Calculations on Nb3CoRu2Si3 (Amm2) with DFT (PBEsol) (remark: doubtful: the cell and its end members may not have kept one structure) yield an enthalpy of mixing ΔH_mix from the P-62m end members NbRuSi and NbCoSi of 3.168 meV/atom.